Simulation summary

r²SCAN predicts that Mg3Pd4Cu [R-3m] has a formation energy of -0.59 eV atom⁻¹.
r2SCAN+rVV10 predicts that triclinic C20H20Br4I2N4 [P-1, #2] has a formation energy of 0.02 eV atom⁻¹.
r2SCAN+rVV10 predicts that monoclinic Na2AsBr5 [C2, #5] has a formation energy of -1.06 eV atom⁻¹.
r²SCAN gives LaRu2GeN [Cmcm] a formation energy of -0.71 eV atom⁻¹.
r²SCAN gives monoclinic K2Ru3O8 [C2/m, #12] a formation energy of -1.32 eV atom⁻¹.
r2SCAN+U predicts that monoclinic Sr2HoMoO6 [P2_1/c, #14] has a formation energy of -3.10 eV atom⁻¹.
r²SCAN predicts that PbTcO4 [P21/c] has a formation energy of -1.45 eV atom⁻¹.
r²SCAN predicts that tetragonal NbPt6Sn [P4/mmm, #123] has a formation energy of -0.52 eV atom⁻¹.
r²SCAN predicts that tetragonal TbRuAsO [P4/nmm, #129] has a formation energy of -2.08 eV atom⁻¹.
r²SCAN gives monoclinic Na4CdTeO6 [C2, #5] a formation energy of -1.66 eV atom⁻¹.
r²SCAN predicts that tetragonal Sc2GaAlC [P4/mmm, #123] has a formation energy of -0.62 eV atom⁻¹.
r²SCAN gives tetragonal Na4Pa3O10 [I4/mmm, #139] a formation energy of -2.92 eV atom⁻¹.
r2SCAN+rVV10 predicts that hexagonal LaAu3(CN)6·3H2O [P6_3/mcm, #193] has a formation energy of -0.42 eV atom⁻¹.
r²SCAN gives rhombohedral Co2IrPd [R-3m, #166] a formation energy of 0.08 eV atom⁻¹.
r²SCAN predicts that cubic Ca6Ga2N [Fm-3m, #225] has a formation energy of -0.54 eV atom⁻¹.
r²SCAN predicts that orthorhombic Ti2NbRh5 [Pbam, #55] has a formation energy of -0.70 eV atom⁻¹.